## Ca2P (Fm-3m)
r²SCAN+rVV10 results
wavelength (dip in reflectance): 510 nm
reflectance (dip in reflectance): 18 %

## AmBa<sub>2</sub>BiO<sub>6</sub> (C2/m, no. 12)
r²SCAN shifted to the HSE06 gap results
refractive index at long wavelengths: 2.80
electronic permittivity: 7.83
refractive index at 589 nm: 3.24
birefringence at long wavelengths: 0.142
birefringence at 589 nm: 1.821
onset of direct absorption at 1 per μm: 1.59 eV

## Br<sub>3</sub>ClCs<sub>2</sub>Cu (Immm, no. 71)
HSE results
sizes of the largest moments within atomic spheres (Cu): 0.64 μB

## Ba<sub>3</sub>NaO<sub>6</sub>Pd (R-3c, no. 167)
r²SCAN results
nearest neighbours (Pd–O): 2.02 Å
nearest neighbours (Na–O): 2.42 Å
nearest neighbours (Ba–O): 2.69 Å

## BIr<sub>2</sub>RhY (P4/mmm, no. 123)
r²SCAN results
computed band gap with spin-orbit coupling: 0.00 eV

## Dy<sub>3</sub>Ni<sub>6</sub>Si<sub>2</sub> (Im-3m, no. 229)
r²SCAN results
electrons outside the atoms per formula unit: 0.17

## AgGa<sub>6</sub>Zn<sub>8</sub> (R-3, no. 148)
r²SCAN results
mean Bader charge (Ag): -0.43 e
mean Bader charge (Zn): 0.10 e
mean Bader charge (Ga): -0.06 e

## C<sub>6</sub>H<sub>14</sub>Cl<sub>2</sub>N<sub>2</sub>O<sub>2</sub>Pt (Pc, no. 7)
r²SCAN+rVV10 shifted to the HSE06 gap results
onset of direct absorption at 1 per μm: 4.51 eV
computed onset above band gap: 0.08 eV
onset of direct absorption at 10 per μm: 4.83 eV
direct absorption at 589 nm: 0.00 per μm
efficiency of an ideal solar cell 0.5 μm thick by direct absorption: 0.0 %

## MgO<sub>8</sub>Ru<sub>2</sub> (P1, no. 1)
r²SCAN+rVV10 results
other spins edge below the valence band top: 1.63 eV
other spins edge above the conduction band bottom: 0.22 eV

## C<sub>14</sub>H<sub>10</sub>N<sub>2</sub>O<sub>5</sub>Zn (P2/c, no. 13)
HSE results
computed least direct gap: 2.87 eV
computed band gap with spin-orbit coupling: 2.87 eV

## V2Co2Zn (P4/mbm)
r²SCAN results
absorption of a small sphere in water (400 to 700 nm): 8.8 μm²/μm³
absorption of a small sphere in water (700 to 1350 nm): 2.9 μm²/μm³

## CsMg2Zn2P3 (Pmmm)
r²SCAN results
electrons per atom (filled shells, Cs 5p): 6.0
band centre from the valence band top (filled shells, Cs 5p): -8.67 eV
electrons per atom (filled shells, Zn 3d): 10
band centre from the valence band top (filled shells, Zn 3d): -6.85 eV
electrons per atom (filled shells, P 3p): 4.8
band centre from the valence band top (filled shells, P 3p): -2.03 eV

## Co<sub>3</sub>Hf<sub>2</sub>V (R-3m, no. 166)
r²SCAN results
states at Fermi level with spin-orbit coupling: 0.86 per eV per atom
cohesive energy with spin-orbit coupling: 5.36 eV/atom

## MgO<sub>6</sub>Ti<sub>2</sub>Zn (R3, no. 146)
HSE results
computed band gap: 4.98 eV

## Br<sub>6</sub>CsLiTc (P312, no. 149)
r²SCAN+rVV10 results
hole mass (in the ab plane): 24 m_e

## MgPd<sub>6</sub>Y (P4/mmm, no. 123)
r²SCAN results
bulk modulus: 138 GPa

## CrNiPt<sub>2</sub> (Pmmm, no. 47)
r²SCAN results
nearest neighbours (Ni–Pt): 2.65 Å
nearest neighbours (Cr–Pt): 2.67 Å

## La<sub>2</sub>N (P-3m1, no. 164)
r²SCAN+rVV10 results
interband ε2 (0.5 eV): 56
interband ε2 (0.75 eV): 39
interband ε2 (1 eV): 29
interband ε2 (1.25 eV): 20
interband ε2 (1.5 eV): 15
interband ε2 (2 eV): 8.4

## Au<sub>6</sub>SnZn<sub>5</sub> (P2/m, no. 10)
r²SCAN results
interband ε2 (3 eV): 8.3
interband ε2 (5 eV): 3.7

## CCeN<sub>4</sub>U<sub>4</sub> (R-3m, no. 166)
r²SCAN results
computed band gap: 0.00 eV

## CuIn<sub>4</sub>IrSr<sub>2</sub> (Amm2, no. 38)
r²SCAN results
states at Fermi level with spin-orbit coupling: 0.47 per eV per atom

## HfO<sub>3</sub>Rb<sub>2</sub> (Cmcm, no. 63)
HSE results
computed band gap: 5.05 eV

## tetragonal perovskite strontium zirconium oxide
GW (G0W0@r²SCAN) results
computed band gap: 5.83 eV

## GaTeZr (P4/nmm, no. 129)
r²SCAN results
remark: metallic, and in good metals electrons carry most of the heat
bulk over shear modulus: 1.52
longitudinal sound speed: 4.76 km/s
transverse sound speed: 2.82 km/s
mean sound speed: 3.12 km/s
Debye temperature: 332 K
minimum lattice thermal conductivity: 0.74 W/(m K)